Calculated properties

We ran DFT-LDA on Al2Ti6O (P-3m1, trigonal) (at 3 GPa) and found that its volume is 13.9 Å³/atom.